First-principles data

DFT (PBEsol) run on In2AlNSb2 (#156), neutral aluminum vacancy, supercell size: 24 atoms finished: density of states within about 0.4 eV of the Fermi level = 0.329 states/eV per atom
DFT (r2SCAN) run on NbWS4, 2D slab finished: density of states within about 0.4 eV of the Fermi level = 0.407 states/eV per atom
revPBE run on Si2CGe (#115) finished: density of states within about 0.4 eV of the Fermi level = 0.188 states/eV per atom
DFT (PBE) run on Mo5B2Si (Fmmm), In substituting for Si, 1 in 4 finished: density of states within about 0.4 eV of the Fermi level = 0.618 states/eV per atom